Simulation summary

According to DFT (PBE), hexagonal RbNbCl3 (P63/mmc, No. 194) has a formation energy per atom of -1.4 eV per atom.
According to r2SCAN+U, hexagonal Li2Fe3RuO8 (P63mc, No. 186) has a volume of 10 Å3/atom.
At the r2SCAN+U level, rhombohedral Co2Pt3O8 (R-3m, No. 166) shows a formation energy per atom of -0.8 eV per atom.
According to r2SCAN+U, orthorhombic Ba2UTiO6 (Immm, No. 71) has a calculated density of 7.28 g/cm3 and an E_hull (compound itself excluded from the hull) of 2 meV atom⁻¹.
At the r2SCAN+U+rVV10 level, tetragonal Cs4FeSbCl12 (P4/mmm, No. 123) shows a largest atomic magnetic moment of 4.08 Bohr magnetons, a spontaneous magnetization of 0.00 T and a min(E_non-FM) − EFM of -4 meV per magnetic atom.
At the r2SCAN+rVV10 level, tetragonal FeNbO4 (iron orthoniobate) (I-4m2, No. 119) shows a largest atomic magnetic moment of 3.81 Bohr magnetons, a spontaneous magnetization of 0.00 T and a min(E_non-FM) − EFM of -267 meV per magnetic atom.
At the r2SCAN meta-GGA level, tetragonal Pt4Cu3Al (I4/mmm, No. 139) shows a total magnetic moment per atom of 0.0 μB/atom.
At the r2SCAN meta-GGA level, tetragonal Zr6RhPd2 (I4/mcm, No. 140) shows a formation energy per atom of -0.5 eV per atom.
At the r2SCAN meta-GGA level, NaRhAs (P4/nmm) shows a computed energy gap of 0.0 eV.
At the r2SCAN meta-GGA level, orthorhombic Ba3Sn5 (Cmcm, No. 63) shows a calculated density of 5.86 g/cm3, an E_hull (compound itself excluded from the hull) of 11 meV atom⁻¹, a crystal binding energy relative to isolated atoms of 3.52 eV per atom and a DOS at the Fermi level of 0.46 per eV per atom.
According to DFT (PBE), trigonal Tl3AlF6 (thallium hexafluoroaluminate) (P-3m1, No. 164) has a formation energy per atom of -2.5 eV per atom.
According to r2SCAN meta-GGA, Cu2ZnB2S5 (P21) (no spin) has a volume of 16 Å3/atom.
At the HSE06+D3 level, tetragonal CsLa2Br4Cl (P4/mbm, No. 127) shows a volume of 32 Å3/atom.
According to r2SCAN+U, cubic CsHgFeF6 (F-43m, No. 216) has a formation energy per atom of -2.4 eV per atom.
According to r2SCAN meta-GGA, EuGe2-type CaSi2 (P-3m1) has a calculated density of 2.49 g/cm3, a crystal binding energy relative to isolated atoms of 4.22 eV per atom and a DOS at the Fermi level of 0.159 per eV per atom. Experimentally, CaSi2 (C12, R-3m) has a density of 2.5 g/cm³.
According to DFT (PBE), CsBaI3 (Pnma) has a volume of 57 Å3/atom.
According to r2SCAN meta-GGA, monoclinic MgNiS4 (P21/c, No. 14) has a computed energy gap of 1.0 eV.
At the r2SCAN meta-GGA level, monoclinic PmYO3 (Cm, No. 8) (remark: 4f moments left out) shows a total magnetic moment per atom of 0.0 μB/atom.
At the an optimally tuned hybrid with spin-orbit coupling level, trigonal KAu3S2 (P-3m1, No. 164) shows a computed energy gap of 2.4 eV.
According to r2SCAN+D3, tetragonal BaCe3O4Cl4 (P4mm, No. 99) has a formation energy per atom of -3.4 eV per atom.
According to r2SCAN meta-GGA, orthorhombic LiBO2 (lithium metaborate) (Pmc21, No. 26) has a total magnetic moment per atom of 0.0 μB/atom.
According to r2SCAN meta-GGA, orthorhombic Pt2CoSi (Fmmm, No. 69) has a formation energy per atom of -0.4 eV per atom.
At the r2SCAN+D4 level, monoclinic H4POCl (Cm, No. 8) shows a formation energy per atom of -0.6 eV per atom.
According to r2SCAN+rVV10, rock-salt MnO (Fm-3m) has a formation energy per atom of -1.9 eV per atom. When it is measured, the formation enthalpy is -385.1 kJ/mol (cubic, 298 K).
According to r2SCAN meta-GGA, tetragonal LiZr2Tc (P4/mmm, No. 123) has a largest atomic magnetic moment of 0.13 Bohr magnetons, a spontaneous magnetization of 0.10 T, an unsigned degree of spin polarisation at EF of 17 % and a min(E_non-FM) − EFM of 5.8 meV per magnetic atom.
At the r2SCAN meta-GGA level, cubic Ca (calcium) (Pm-3n, No. 223) shows a total magnetic moment per atom of 0.0 μB/atom.
At the r2SCAN meta-GGA level, cubic CsV4Sb12 (Im-3, No. 204) shows a formation energy per atom of -0.1 eV per atom.
According to r2SCAN meta-GGA, Hf3Os2Ir (P-3m1) has a calculated density of 17.86 g/cm3, an E_hull (compound itself excluded from the hull) of 71 meV atom⁻¹, a crystal binding energy relative to isolated atoms of 7.87 eV per atom and a DOS at the Fermi level of 0.48 per eV per atom.
According to HSE06 hybrid DFT, Lu3TaO4N2 (P21) has a computed energy gap of 4.3 eV.
At the r2SCAN meta-GGA level, triclinic Cs5BiO5 (P1, No. 1) shows a volume of 26 Å3/atom.
According to PBEsol+DMFT at 600 K with no U on the anions, paramagnetic, monoclinic Li2FeO3 (C2/m, No. 12) (double counting: following, kelvin: 600) has an energy gap from paramagnetic DMFT of 0.7 eV, a largest long-time local moment (z component, paramagnetic DMFT) of 3.6 Bohr magnetons and a maximum instantaneous local moment along a single axis (DMFT) of 3.79 Bohr magnetons.
According to r2SCAN meta-GGA, LaMnGe3 (I4mm) has a calculated density of 6.78 g/cm3, a crystal binding energy relative to isolated atoms of 4.20 eV per atom and a DOS at the Fermi level of 0.456 per eV per atom.